First-principles data

Ti(CH3)F3* on Al-terminated Al3Ti(110); rev-vdW-DF2; maximum Ti-F bond length within the adsorbate: 2.02 angstrom